crystal; case; functional; remark; ΔE‡ relative to the separated reactants [eV]; E_a from the adsorbed state [eV]; energy of the adsorbed products relative to the separated reactants [eV]; reaction energy including product desorption, relative to the separated reactants [eV]
amorphous SiO2 with 4.1 OH per nm²; "reaction [C5H13O2Si]* + Mo(CO)6 → [C5H13O2Si]Mo(CO)5* + CO at a full inhibitor layer of trimethoxy(propyl)silane (bound by Si(nPr)(OMe)3 + H* → SiC5H13O2* + CH4O; 2.8 per nm²), less one molecule per cell,, 1.45 nm² cell"; r2SCAN+rVV10; "not checked against measurements; one patch of a glass that a learned potential made; the slab has a lower form"; 0.88; 1.62; 0.41; 0.60